crystal & symmetry & theory & VRH shear modulus G [GPa] & E_VRH [GPa] & elastic stiffness coefficient c11 [GPa] & elastic stiffness coefficient c12 [GPa] & elastic stiffness coefficient c13 [GPa] & elastic stiffness coefficient c33 [GPa] \\
\hline
Hf4ZrN4 & I4/m, #87 & PET-MAD-S 1.6 (machine-learned potential) & 135.8 & 335.0 & 415.2 & 114.4 & 88.37 & 474.8 \\